Simulation summary

formula	symmetry	system	functional	calculated lowest direct band-gap energy E_dir [eV]	lab value
trigonal ordered Si0.5Ge0.5	P3m1	(11-20) surface plane, 3.9-Å-thick slab passivated with hydrogen	HSE06@PBE	2.830	-
orthorhombic SnSe	Pnma	-	optB86b-vdW	0.650	smallest direct gap 1.3 eV (bulk)